Calculated properties

## Sc2K2GeSe5 (space group R3m, no. 160)
r2SCAN+rVV10 results
static dielectric constant: 18.0

## BiSr2Fr2As (space group Pmma, no. 51)
DFT-HSE06 results
calculated least direct gap: 1.12 eV